Calculated properties

LAK on r2SCAN geometries run on amorphous indium-zinc oxide (1:2 In:Zn), O atom (bonded to 1 In and 3 Zn; to 2 In and 2 Zn without the defect; 3.45 Å from the defect) at an O vacancy (charge +2; the missing O was bonded to 1 In and 3 Zn; nearest metals Zn at 1.6 Å, Zn at 2.2 Å, Zn at 2.2 Å, In at 3.2 Å and In at 3.3 Å) (remark: such values missed their lab check; a learned potential made the glass; includes a lasting rearrangement of the glass) finished: quadrupole coupling C_Q of ¹⁷O = 4.26 MHz
BEEF-vdW on rescaled rev-vdW-DF2 geometries run on outward Cl diffusion at the C49-TiSi₂(021) surface with Si termination, axes a < c < b, 1.2 Cl atoms/nm², from its most stable site 2.37 to 4.73 Å deep to that up to 2.37 Å deep (remark: not checked against measurements; the real surface would probably be partly covered by its own adatoms; metastable, as a structure with a displaced host atom lies over 1 eV lower; the saddle leads to a state with a displaced host atom; not the effective barrier, as the route passes a lower minimum that would trap the atom) finished: energy of the saddle point relative to the starting site (without zero-point energy) = 0.72 eV
r2SCAN+rVV10 run on (101) surface of α-cristobalite SiO₂ with a single-silanol density of 4.9 nm⁻², etch step (*O)3Si(NH2) + HCl(g) → (*O)2SiCl(NH2) + *OH (HCl breaking the Si-O back bond), 1.63 nm² cell (remark: not checked against measurements; a proton is already shared or passed in the adsorbed state) finished: adsorption energy before reaction (negative if bound) = -0.87 eV
DD-PBE0 run on an O vacancy holding one H in amorphous In-La oxide (In:La = 5:1), mean over sites, Fermi level at the conduction band minimum, against ½O2 and ½H2 (remark: a learned potential made the glass; not checked against measurements; some of its traps are shallow in r2SCAN, and may ionise in a larger cell) finished: formation energy (charge -1) = 4.24 eV
HSE06 run on ordered Hf₀.₅Zr₀.₅O₂ [Pc, #7], nearest-neighbor C(O)–C(O) pair, polar orthorhombic phase, Hf and Zr in alternate (001) planes, charge -1, spin 1/2, on the O site with 2 Hf and 2 Zr at a mean 2.19 Å and the O site with 2 Hf and 2 Zr at a mean 2.19 Å, about C1 symmetry, nucleus: O with 2 Hf at 2.06 to 2.13 Å and 1 Zr at 2.16 Å, 4.56 Å from the atom with the most spin (remark: this charge is never the stable one) finished: isotropic ¹⁷O hyperfine coupling a = -6.53 MHz, axial ¹⁷O hyperfine coupling b (A∥ = a + 2b) = -1.20 MHz, quadrupole coupling eQVzz/h of ¹⁷O = 1.81 MHz, field-gradient asymmetry η = 0.39, net spin on the atom (in its Voronoi cell) = 0.008 electrons, net s spin on the atom (in its PAW sphere) = 0.001 electrons
TASK run on N_O-F complex near the a-SiO₂/a-InGaZnO₄ interface, 1.3 Å into the amorphous InGaZnO4 from interface 1 (remark: one site in one model; a metastable level in HSE06; the glass itself may hold the carrier; includes a wider rearrangement of the stack; an unsure charge correction; its depth differs with its charge; the same calculation in HSE06 missed its lab check) finished: transition level above valence band of amorphous InGaZnO4 (+3/+2) = 0.65 eV, transition level above valence band of amorphous InGaZnO4 (+2/+1) = 2.08 eV, transition level above valence band of amorphous InGaZnO4 (+1/0) = 2.16 eV
PBEsol run on (0001) surface of β-Si₃N₄ bearing 6.0 NH₂ and 6.0 NH per square nanometer, band of the symmetric C-H stretch of CH3 bonded to N (mixed with the C-H stretch of CH2 bonded to C and N; one mode per cell) at the reacting site before the step N-Hf(NH2)(NEtMe)2* + NH3 → N-Hf(NH2)2(NEtMe)* + HNEtMe (earlier: Hf(NEtMe)4 binds at N-H and loses NEtMe as HNEtMe, then NH3 replaces the grafted group's NEtMe with NH2, releasing HNEtMe), 1.5 nm² cell (remark: not checked against measurements) finished: infrared intensity (per cell, field normal to the surface) = 110 km/mol
r2SCAN run on amorphous indium-zinc oxide (2:1 In:Zn), O atom (bonded to 1 In and 2 Zn; 2.92 Å from the defect) at interstitial H (charge -1; as a hydroxyl; nearest metals Zn at 2.5 Å, Zn at 2.6 Å, Zn at 2.6 Å, In at 2.7 Å and In at 2.8 Å) (remark: such values missed their lab check; a learned potential made the glass; it may ionize in a larger cell; metals trap two of the electrons, and in HSE06 such forms are almost never as stable as charge +1) finished: quadrupole coupling C_Q of ¹⁷O = 5.88 MHz, field-gradient asymmetry η = 0.37
RPBE on r2SCAN geometries run on MoP [P6̄m2, #187], In(Mo) center, rich limits set by the pure elements or spontaneous vacancies, ignoring other compounds (remark: not checked against measurements) finished: solution energy (Mo-rich, In from bulk In) = 4.16 eV, solution energy (P-rich, In from bulk In) = 2.91 eV
r2SCAN+rVV10//rev-vdW-DF2 run on HCO(ads) → CH(ads) + O(ads) on Al-terminated Ni₂Al₃(101̄1) (remark: not checked against measurements) finished: reaction energy (each species adsorbed separately) = -2.21 eV
ωB97M-V/SMD//B3LYP-D4 run on In–P bond cleavage in In(OH)₂(H₂O)-PH₂ (a cluster model of InP) by OH⁻ in aqueous solution, 1 further explicit water, etchant at 1 mol/L, hydrolysis (remark: this method missed its lab check; includes the metal's uptake of water; the metal may hold too few waters; with so few waters the separated reactants lie too high, so the etchant seems too reactive) finished: electronic energy of the reactant complex relative to the separated reactants = -116.8 kJ/mol, electronic energy of the first transition state relative to the separated reactants (In-P breaks) = -0.1 kJ/mol, electronic energy of the intermediate relative to the separated reactants (with the bond broken and no new group other than water on the metal) = -6.8 kJ/mol, electronic energy of the second transition state relative to the separated reactants (H transfer) = 6.8 kJ/mol, electronic energy of the product complex relative to the separated reactants = -66.8 kJ/mol
r2SCAN+rVV10 run on clean ZrN(100) surface after uptake of 4.8 Cl atoms/nm², removal of one surface atom as ZrCl4(g), 0.84 nm² cell (remark: not checked against measurements; an upper bound) finished: removal energy (at the easiest site found, with any ligands taken from the surface) = 6.45 eV
ωB97M-V/SMD//B3LYP-D4 run on aqueous Si(C(CH3)3)(CH3)2-OSiH3, before any attack on the bond shown by the dash finished: Si-O Wiberg bond order (bond to the leaving group) = 0.71, intrinsic atomic orbital charge on the central Si = 1.55 e, intrinsic atomic orbital charge on the leaving O = -1.00 e, HOMO energy = -9.351 eV, LUMO energy (may be a diffuse state) = 0.947 eV
r2SCAN on HSE06 geometries run on rutile GeO₂, nearest-neighbor As(Ge)–As(Ge) pair, charge +1, spin 1/2, about C2v symmetry, nucleus: O with 2 Ge at 1.87 to 1.88 Å and 1 As at 1.94 Å, 1.94 Å from the atom with the most spin, mean of 2 alike (remark: this charge is never the stable one; in a test radical the isotropic part was over 25% off the all-electron value) finished: isotropic ¹⁷O hyperfine coupling a = -112 MHz, axial ¹⁷O hyperfine coupling b (A∥ = a + 2b) = -10.5 MHz
PBEsol run on (101̄1) Co surface [P6₃/mmc, #194], unreconstructed, terrace ending in a close pair of planes (remark: not checked against measurements) finished: surface energy = 2.85 J/m2; vs measured: Co (Fm-3m): mean surface energy 2.282 J/m² (high temperature, near melting point)
ωB97M-V/C-PCM//B3LYP-D4 run on aqueous cleavage of the Ti-N bond of Ti(OOH)(OH)2-NHTi(OH)3 (a cluster model of titanium nitride in peroxide) by HF with H3O⁺, 3 further explicit waters, etchant at 1 mol/L, its parts already together, a path on which the metal first binds the new group (remark: this method missed its lab check; includes the metal's uptake of water; the metal may hold too few waters; forms with a further bridge, which can be much lower, were left out) finished: Gibbs energy of the reactant complex relative to the separated reactants (25 °C) = -64.7 kJ/mol, Gibbs energy of the first transition state relative to the separated reactants (Ti-F forms, 25 °C) = -32.0 kJ/mol, Gibbs energy of the intermediate relative to the separated reactants (with the bond whole and a new group other than water on the metal, 25 °C) = -105.8 kJ/mol, Gibbs energy of the second transition state relative to the separated reactants (Ti-N breaks, 25 °C) = -83.2 kJ/mol, Gibbs energy of the product complex relative to the separated reactants (25 °C) = -187.1 kJ/mol